Computed values

Mo3RbS3 (P6_3/m, #176), manganese replacing molybdenum (Mn_Mo), 16.7% Mn-doped by SCAN+rVV10 (remark: doubtful: the moment doesn't fit the electron count, so bands are partly filled on this k-mesh) -> net spin magnetic moment per cell 1.334 Bohr magnetons, max. atomic spin moment ms 2.537 Bohr magnetons